| Formula | Symmetry | Case | Functional | Distance from the Ar atom to its nearest neighbour, Al (charge +2) [Å] | Distance from the Ar atom to its nearest neighbour, O (charge 0) [Å] |
|---|---|---|---|---|---|
| rhombohedral LaAlO3 | R-3c | interstitial Ar | r2SCAN | 2.24 | 2.31 |